| compound | functional | remark | harmonic heat capacity (100 K) [J/(g K)] | harmonic heat capacity (150 K) [J/(g K)] | harmonic heat capacity (200 K) [J/(g K)] | harmonic heat capacity (250 K) [J/(g K)] | harmonic heat capacity (300 K) [J/(g K)] | harmonic heat capacity (400 K) [J/(g K)] |
|---|---|---|---|---|---|---|---|---|
| amorphous Si67H23N10 at 2.330 g/cm³ | r2SCAN+rVV10 | a learned potential made the glass | 0.292 | 0.461 | 0.602 | 0.711 | 0.794 | 0.907 |